DFT results

baddeleyite (ZrO2), complex of a Mg-for-Zr substitution and an O monovacancy (Mg_Zr–V_O), charge -2, on the O site with 4 Zr at 2.15 to 2.27 Å, atom: Zr with 6 O at 2.09 to 2.22 Å, 2.1 Å from the defect / HSE06 ΔSCF on r2SCAN geometries (remark: such values missed their lab check, which had only other elements) / ΔEB(Zr 3d) relative to the perfect crystal: -1.57 eV
orthorhombic Hf0.5Zr0.5O2(100) film on an amorphous SiO2 substrate, Zr atom (bonded to 1 H at 2.02 Å and 6 O at 2.15 to 2.33 Å; bonded to the added H; 1.5 Å into the orthorhombic Hf0.5Zr0.5O2 from the interface) at an O vacancy with added H (charge 0; spin moment 1 μB; 0.7 Å into the orthorhombic Hf0.5Zr0.5O2 from the interface) in a stack / PBEsol ΔSCF on HSE06 geometries (remark: atoms' shifts narrowly missed their lab check; one small model of the interface; the alloy is an ordered stand-in; the mean of any spin-split line) / Zr 3d XPS shift relative to the mean line of pristine orthorhombic Hf0.5Zr0.5O2: -1.34 eV
amorphous ZrO2 between TiN(001) electrodes with 5.2 more O per nm², Zr atom (bonded to 5 O at 2.05 to 2.18 Å and 1 N at 2.72 Å; 2.4 Å from the defect's centre; 2.7 Å into the amorphous ZrO2 from the electrode's outer plane) at an O vacancy (1.9 Å into the amorphous ZrO2 from the electrode's outer plane) in a stack / PBEsol ΔSCF on r2SCAN geometries (remark: atoms' shifts narrowly missed their lab check; one small model of the interface; a lower structure may be missing; a final state screened by an electron from the metal, up to 1 eV under the poorly screened one; the shift's zero is unsure by a few tenths of an eV) / Zr 3d core-level shift (CLS) referenced to the average binding energy 3 to 5.5 Å from the metal in amorphous ZrO2 with the defect absent: -0.21 eV / Zr 3d initial-state BE shift relative to the average for atoms between 3 and 5.5 Å from the metal in pristine amorphous ZrO2: 0.48 eV / Zr 3d final-state shift relative to the mean line of defect-free amorphous ZrO2 between 3 and 5.5 Å from the metal: -0.69 eV
HfZrO4 (Pc), La on Zr's site next to Sc on Hf's site, polar orthorhombic phase, Hf and Zr in alternate (001) planes, charge 0, atom: Zr with 8 O at 2.00 to 2.47 Å, 3.7 Å from the defect / PBEsol ΔSCF on r2SCAN geometries (remark: such values missed their lab check, which had only other elements) / ΔEB(Zr 3d) relative to the perfect crystal: 0.12 eV